| compound | space group | system | functional | remark | result |
|---|---|---|---|---|---|
| Fe3Ge | Pm-3m | Sb substituting for Ge, 1 in 8 | r2SCAN | doubtful | net spin moment of the cell 62.97 μB |
| Nb$_{4}$InC$_{2}$Se | No. 187 | - | PBEsol | - | volume 15 Å³ per atom |
| Sr$_{2}$MnGe$_{2}$O$_{7}$ melilite | - | $\mathrm{N_{O}}$ defect (site 2 of 3), site fraction 1/28 | r2SCAN | - | lattice constant a 8.269 Å; lattice constant c 5.327 Å; mean distance from the doped site to its nearest neighbour 1.738 Å; change in volume per atom -0.102 % |
| InSbSe$_{3}$ | - | $\mathrm{Va_{Se}}^{0}$ defect (next to 1 In and 2 Sb) in a sheet, 20-site supercell | HSEsol | - | electron affinity 4.7 eV |
| hcp Ag | P63/mmc | Nb substituting for Ag, 2.78% Nb | r2SCAN | - | lattice constant a 2.905 Å; lattice constant c 4.752 Å; mean distance from the doped site to its 12 nearest neighbours 2.899 Å |
| intermetallic HfTiNbMn$_{3}$ | No. 139 | - | rVV10 | - | net moment 0.2 μB per atom |
| lanthanum silver oxide (La$_{3}$AgO$_{6}$) | No. 10 | (110) face, 9.5 Å thick | PBEsol | - | surface energy 0.7 J/m² |
| neodymium phosphide (NdP) | No. 225 | (001) face, 5.8 Å thick | HSE06 | - | electron affinity 3.6 eV |